When an indium antimonide (100)/lanthanum phosphide (100) stack is calculated with r2SCAN+rVV10 with HSE06 band edges, the barrier height for holes going from the film to the substrate is 0.41 eV and the barrier height for electrons going from the substrate to the film is 0.43 eV.
We ran r2SCAN+rVV10 with HSE06 band edges on a dicalcium stannide (100)/disilicon dinitride oxide (110) stack and found that its barrier height for holes going from the film to the substrate is 3.99 eV and its barrier height for electrons going from the substrate to the film is -2.28 eV.
When F-43m GaP(110) on Fm-3m MgS(100) is calculated with r2SCAN+rVV10 with HSE06 band edges, the barrier height for holes going from the film to the substrate is 1.54 eV and the barrier height for electrons going from the substrate to the film is -0.09 eV.
We ran r2SCAN+rVV10 with HSE06 band edges on a niobium pentoxide (111)/Ba2ZnSb2(010) stack and found that its barrier height for holes going from the film to the substrate is -3.78 eV and its barrier height for electrons going from the substrate to the film is -0.29 eV.